Calculated properties

tetragonal Ca$_{2}$Rb$_{4}$CsAs$_{3}$ [I4/mmm, #139] | RPBE (remark: doubtful: it includes the strain energy of another functional's geometry) | mixing enthalpy with respect to I4/mmm Rb$_{5}$Ca$_{2}$As$_{3}$ and I4/mmm Cs$_{5}$Ca$_{2}$As$_{3}$: 3.483 meV/atom